According to DFT-PBEsol, Mo1 N2 Ti1 in No. 187 has a lattice constant a of 2.840 Å, a lattice constant c of 5.525 Å, a density of 7.394 g/cm³ and a mean distance to the nearest neighbour of 2.136 Å. At the DFT-PBE level, Hf1 S8 Zr3 in No. 166 (at 7.5 GPa) shows a lattice constant a of 4.330 Å, a lattice constant c of 42.42 Å, a density of 5.126 g/cm³, a mean distance to the nearest neighbour of 2.645 Å and a mean distance from the S site to its 4 nearest neighbours of 2.651 Å. In experiments on CuV2S4 (spinel, Fd-3m) at ambient pressure, the band gap is 0 eV (a metal, no gap). At the HSEsol level, thiospinel CuV$_2$S$_4$ (at 4.5 GPa) shows a theoretical band gap of 0.00 eV. According to DFT-PBE, Ag1 Au1 In1 in No. 216 has a density of states within about 0.2 eV of the Fermi level of 0.390 states/eV per atom. At the HSE03 level, Al1 Ga1 In4 N6 in No. 8 shows a theoretical smallest direct gap of 1.320 eV. According to DFT-PBE, Re1 Se1 Te1 in No. 164 has a density of states within about 0.2 eV of the Fermi level of 0.712 states/eV per atom, a spin polarisation near the Fermi level of 42.63 % and a largest spin moment on one atom of 0.796 μB. At the DFT (r2SCAN) level, Ca1 Mg2 Pb1 in No. 123 shows a density of states within about 0.2 eV of the Fermi level of 0.521 states/eV per atom and a mean Fermi velocity of 7.120 10⁵ m/s. At the PBE+D3(BJ)+SOC level, Cd1 Pb1 in No. 187 shows a volume of 26.7 Å³ per atom.